Computed values

Formula, Symmetry, Case, Theory, Result
MoReTe4, P-6m2, at 6 GPa, rev-vdW-DF2, ΔV/V0 -11.78 %
HfZr2SiO8, P-42m, at 7.5 GPa, PBEsol, lattice parameter along the a axis 4.951 angstrom; length of lattice vector c 4.945 angstrom; density 7.082 g/cm^3; mean nearest-neighbour (NN) spacing 1.883 angstrom